Simulation summary

Task: estimate the r2SCAN+rVV10 result for Hf₄WC₄N in #87 (face: (0 0 1)).
Answer: contribution of {001} to the surface area of the equilibrium crystal shape (ECS) 34 %

Q: What does r2SCAN+rVV10 give for CsAsSeS₅ in #31?
A: The magnetization M is 0.0 μ_B/atom.